DFT results

When unstrained BN (hexagonal, P63/mmc) is measured, the band gap is 6.4 eV (approximate). HSE06 gives h-BN in P6_3/mmc (under +3% shear between [0001] and [1-100]) a theoretical bandgap of 5.51 eV.
PET-OMat-S (machine-learned potential) gives Cu4AuLi5 in Cmmm (remark: without LO-TO splitting) an ω_max(Γ) of 444 cm⁻¹.